DFT results

PtNiAl$_2$ (space group #119) was studied in r2SCAN+rVV10, where its average DOS within approximately ±0.2 eV of the Fermi level equals 0.229 states/eV per atom, its average band velocity magnitude at E$_F$ equals 8.047 10⁵ m/s, its intraband plasma frequency ω$_p$ (isotropic average) equals 5.666 eV, its basal-plane Drude plasma energy ħω_p equals 6.254 eV, its ω$_p$ ∥ c equals 4.252 eV and its orientation-averaged ρλ product equals 13.45 10⁻¹⁶ Ω m².
Li$_6$Ag$_2$B (space group #225) (lattice fixed to that of Pd$_6$Ag$_2$B) was studied in rev-vdW-DF2, where its average DOS within approximately ±0.2 eV of the Fermi level equals 0.400 states/eV per atom.
TiSi (space group P4/mmm) was studied in OFR2, where its average DOS within approximately ±0.2 eV of the Fermi level equals 0.917 states/eV per atom.
Within hybrid DFT (HSE06), WTi$_2$ZrC$_4$ (space group #160) is found to have an average DOS within approximately ±0.2 eV of the Fermi level of 0.170 states/eV per atom.
Within DFT (PBEsol), MnOsSi$_4$ (space group #123) is found to have an average DOS within approximately ±0.2 eV of the Fermi level of 0.407 states/eV per atom, a VRH shear modulus G of 123.4 GPa, a Hill-averaged Young's modulus of 305.5 GPa, an elastic modulus C$_{11}$ of 360.8 GPa, an elastic modulus C$_{12}$ of 84.58 GPa and an elastic modulus C$_{13}$ of 106.1 GPa.
SrAuCuGe2 (space group I-4m2) was studied in DFT (r2SCAN), where its average DOS within approximately ±0.2 eV of the Fermi level equals 0.303 states/eV per atom.
Ta$_4$Nb$_3$ (space group #191) (biaxial ε$_∥$ = -2.4%, (0001) plane) was studied in DFT (PBEsol), where its average DOS within approximately ±0.2 eV of the Fermi level equals 0.829 states/eV per atom, its E$_{strain}$ equals 23.95 meV atom⁻¹ and its mean in-plane stress (negative in compression) equals -9.738 GPa.
Within DFT (r2SCAN), Zr$_2$Ru$_3$In (space group #123) is found to have an average DOS within approximately ±0.2 eV of the Fermi level of 0.379 states/eV per atom, an intraband plasma frequency ω$_p$ (isotropic average) of 4.687 eV, a basal-plane Drude plasma energy ħω_p of 4.722 eV, an ω$_p$ ∥ c of 4.615 eV, an orientation-averaged ρλ product of 14.26 10⁻¹⁶ Ω m² and an in-plane ρ$_0$ × λ (⊥ c) of 15.63 10⁻¹⁶ Ω m².
Within DFT (r2SCAN), PdAl$_2$ (space group #225) (biaxial ε$_∥$ = +2.4%, (001) plane) is found to have an average DOS within approximately ±0.2 eV of the Fermi level of 0.372 states/eV per atom, an average band velocity magnitude at E$_F$ of 10.88 10⁵ m/s, an E$_{strain}$ of 9.367 meV atom⁻¹ and a mean in-plane stress (negative in compression) of 3.463 GPa.
TiAl (titanium aluminide) (space group #11) was studied in DFT (LDA), where its average DOS within approximately ±0.2 eV of the Fermi level equals 1.038 states/eV per atom.
LaCo$_4$Al$_3$ (space group #166) (lattice fixed to that of LaPt$_4$Al$_3$) was studied in DFT (r2SCAN), where its average DOS within approximately ±0.2 eV of the Fermi level equals 1.092 states/eV per atom.
Within DFT (PBEsol), NiAgIn (space group #74) is found to have an average DOS within approximately ±0.2 eV of the Fermi level of 0.458 states/eV per atom, a VRH shear modulus G of 43.79 GPa, a Hill-averaged Young's modulus of 115.0 GPa, an intraband plasma frequency ω$_p$ (isotropic average) of 3.378 eV, an orientation-averaged ρλ product of 20.91 10⁻¹⁶ Ω m² and a Poisson's ratio (Voigt–Reuss–Hill average) of 0.314.
Within DFT (r2SCAN), Sr$_2$TiNbO$_6$ (space group #87) (+3% uniaxial strain parallel to [110]) is found to have an average DOS within approximately ±0.2 eV of the Fermi level of 0.224 states/eV per atom, an E$_{strain}$ of 9.287 meV atom⁻¹ and a uniaxial normal stress (compression negative) of 7.652 GPa.
HfZr$_2$Se$_3$Te$_3$ (space group #8) was studied in PBEsol+SOC, where its average DOS within approximately ±0.2 eV of the Fermi level equals 0.239 states/eV per atom.
Within rSCAN, WC-type molybdenum phosphide is found to have an average DOS within approximately ±0.2 eV of the Fermi level of 0.383 states/eV per atom and an average band velocity magnitude at E$_F$ of 6.316 10⁵ m/s.
Within DFT (PBEsol), BaPdSnSi2 (space group I4mm) is found to have an average DOS within approximately ±0.2 eV of the Fermi level of 0.358 states/eV per atom, a VRH shear modulus G of 40.98 GPa, a Hill-averaged Young's modulus of 105.0 GPa, an elastic modulus C$_{11}$ of 129.9 GPa, an elastic modulus C$_{12}$ of 56.59 GPa and an elastic modulus C$_{13}$ of 55.81 GPa.